We ran r2SCAN ΔSCF on r2SCAN+rVV10 geometries on a C atom (in C8H20HfO4; bonded to 3 H and C; C-C 1.51 Å) of reacted Hf(OEt)4 (split into C6H15HfO3 (on O) and C2H5O (on Si)) on amorphous SiO2 bearing 4.1 OH groups per square nanometer (adsorption density 0.34 nm⁻²) (remark: its lab check passed, but had no case like this; one small patch, and a learned potential made the glass; the surface is metastable, as it has a lower form; other products may be lower) and found that its binding energy Eb of the carbon 1s level with respect to the vacuum level of the surface without adsorbates (calibrated to one measured line) is 290.76 eV. When a C atom (bonded to 2 H, C and S) of intact adsorbed HexSH on OH-terminated m-HfO2(-111) (terminal OH: 2.3 nm⁻², bridging OH: 2.3 nm⁻²) (adsorption density 0.76 nm⁻²) is calculated with PBEsol ΔSCF on r2SCAN+rVV10 geometries (remark: its lab check passed, but had no case like this), the binding energy Eb of the carbon 1s level with respect to the vacuum level of the surface without adsorbates (calibrated to one measured line) is 290.51 eV.